Q: What does r2SCAN+D4 give for a (100)-oriented surface of tetragonal magnesium zinc sulfide (MgZn2S3) (I-4m2, tetragonal) (film thickness 7.7 Å)?
A: The electron affinity is 3.2 eV.

Q: What does HISS give for the wolframite-type magnesium molybdate (001) surface (film thickness 4.9 Å)?
A: The electron affinity is 3.4 eV.

Task: estimate the r2SCAN result for the (11-20) surface of Ga2Al2NP3 (P3m1) (9.2 Å film).
Answer: electron affinity 3.6 eV

Q: What does HSE06 give for neutral Zr on the Sn site (ZrSn) in a sheet of zirconium titanium tin sulfide (ZrTiSnS6) (periodic cell with 36 atoms)?
A: The electron affinity is 5.5 eV.

Task: estimate the PBEsol result for the (010) surface of Y4SnTe4 (C2/m) (4.3 Å film).
Answer: electron affinity 4.2 eV

Q: What does LDA give for the rhombohedral intermetallic Cs2Rb2HgBi2 (11-20) surface (R-3m, rhombohedral) (film thickness 6.4 Å)?
A: The electron affinity is 2.0 eV.

Q: What does r2SCAN give for the (100) surface of Ca2HfO4 (Pbam) (14.2 Å film)?
A: The electron affinity is 3.0 eV.

Task: estimate the rVV10 result for a freestanding sheet of monoclinic Sn2Ge2S3Se5 (Pm, monoclinic) (2L) (remark: doubtful).
Answer: electron affinity 6.1 eV